Within N12, CoFe$_{4}$Si [P4/mmm, No. 123] (remark: doubtful: it includes the strain energy of another functional's geometry) is found to have a formation energy of -0.22 eV per atom.
Within PET-OMat-S (machine-learned potential), a neutral cobalt-on-zirconium antisite defect (next to 12 Co and 4 Zr) in ZnCo$_{8}$Zr$_{3}$ [Cm, No. 8] (36-atom cell, μ$_{i}$ = μ$_{i}$(pure element)) is found to have a formation energy of 1.15 eV.